DFT results

DFT-r2SCAN gives RaCaGe in P4/nmm a distance between the nearest calcium and germanium atoms of 3.09 Å and a distance between the nearest radium and germanium atoms of 3.46 Å.
DFT-r2SCAN gives the Mg-In-Sn compound MgIn$_{8}$Sn$_{2}$ in No. 12 a smallest indium–indium separation d$_{min}$ of 2.93 Å, a distance between the nearest indium and tin atoms of 2.99 Å and a distance between the nearest magnesium and indium atoms of 3.02 Å.
DFT-r2SCAN predicts that MgPtCuIn in F-43m has a distance between the nearest magnesium and copper atoms of 2.76 Å, a distance between the nearest magnesium and platinum atoms of 2.76 Å and a distance between the nearest platinum and indium atoms of 2.76 Å.
r2SCAN+rVV10 predicts that Rb4Ce3YS8 in R-3m has a distance between the nearest yttrium and sulfur atoms of 2.79 Å, a distance between the nearest cerium and sulfur atoms of 2.86 Å and a distance between the nearest rubidium and sulfur atoms of 3.32 Å.
DFT-r2SCAN gives the Ta-W-Mo compound Ta$_{2}$W$_{3}$Mo$_{4}$ in No. 164 a smallest molybdenum–molybdenum separation d$_{min}$ of 2.70 Å, a distance between the nearest tungsten and molybdenum atoms of 2.73 Å and a distance between the nearest tantalum and molybdenum atoms of 2.75 Å.
DFT-r2SCAN gives LaY2Pd9 in R-3m a smallest palladium–palladium separation d$_{min}$ of 2.65 Å, a distance between the nearest yttrium and palladium atoms of 3.04 Å and a distance between the nearest lanthanum and palladium atoms of 3.10 Å.
r2SCAN+rVV10 predicts that Y$_{6}$Sb$_{2}$PTe$_{3}$ in No. 12 has a distance between the nearest yttrium and phosphorus atoms of 2.75 Å, a distance between the nearest yttrium and antimony atoms of 3.00 Å and a distance between the nearest yttrium and tellurium atoms of 3.06 Å.
DFT-r2SCAN gives the lanthanum copper fluoride LaCu$_{2}$F$_{8}$ in No. 5 a distance between the nearest copper and fluorine atoms of 1.84 Å and a distance between the nearest lanthanum and fluorine atoms of 2.38 Å.
DFT-r2SCAN predicts that the Sr-Ag-Sn compound SrAg$_{4}$Sn$_{2}$ in No. 136 has a distance between the nearest silver and tin atoms of 2.83 Å and a distance between the nearest strontium and tin atoms of 3.37 Å.
DFT-r2SCAN predicts that the Ca-Mg-Zn compound Ca$_{2}$MgZn in No. 63 has a distance between the nearest magnesium and zinc atoms of 2.81 Å and a distance between the nearest calcium and zinc atoms of 3.19 Å.
DFT-r2SCAN predicts that BaAg$_{2}$SiF$_{8}$ in No. 10 has a distance between the nearest silicon and fluorine atoms of 1.69 Å, a distance between the nearest silver and fluorine atoms of 2.36 Å and a distance between the nearest barium and fluorine atoms of 2.64 Å.
r2SCAN+U gives the magnesium titanium oxide MgTi$_{2}$O$_{4}$ in No. 4 a distance between the nearest titanium and oxygen atoms of 1.91 Å and a distance between the nearest magnesium and oxygen atoms of 2.04 Å.